Calculated properties

Compound, Space group, Functional, Plasma frequency [eV], Rms Fermi velocity [×10⁵ m/s], Resistivity times mean free path [×10⁻¹⁶ Ω m²], Lowest plasma frequency [eV], Highest plasma frequency [eV], Resistivity times mean free path along best axis [×10⁻¹⁶ Ω m²]
La6Pt2In, C2/m, r²SCAN, 2.55, 2.95, 23.7, 2.38, 2.77, 20.3
MgPd2Si2, Fmmm, r²SCAN, 5.16, 7.05, 13.5, 4.48, 5.75, 11.4
Ti2Zn, Cmcm, r²SCAN, 2.84, 2.58, 16.9, 1.40, 3.76, 9.91
Ca3Zn4Ge4, Immm, r²SCAN, 2.37, 5.20, 50.1, 1.33, 3.32, 28.3